Calculated properties

KSbBr2F4 [P42/m] by r²SCAN -> calculated band gap 3.31 eV
plutonium(III) oxyfluoride [P4/nmm] by HSE06 -> calculated band gap 3.03 eV
Zn2Ta2O7 [C2/c] by r²SCAN -> gap slope with pressure -33.2 meV/GPa, calculated gap slope with log volume 2.42 eV, hydrostatic bulk modulus 72.7 GPa
HfTiFe4 [F-43m] by r²SCAN -> states at the Fermi level 0.59 per eV per atom
C8H8N2S [P-1] by r2SCAN+rVV10 -> energy above hull 224 meV/atom, cohesive energy 4.89 eV/atom, density 1.46 g/cm³
Ba6Cu2Al [Immm] by r²SCAN -> states at the Fermi level per eV per atom of its element (Ba 5d) 0.80, states at the Fermi level per eV per atom of its element (Cu 3d) 0.044, states at the Fermi level per eV per atom of its element (Al 3p) 0.92
Cs2Sc2UTe6 [C2/m] by r2SCAN+rVV10 -> electron density of states mass 7.5 m_e, effective density of conduction states at 300 K 5.1e+20 per cm³, distance to the next conduction band of its spin 0.06 eV, hole mass 0.78 m_e, hole density of states mass 1.3 m_e, effective density of valence states at 300 K 3.7e+19 per cm³
RbBr2F11 [I4/mcm] by r²SCAN -> volume 19.2 Å³/atom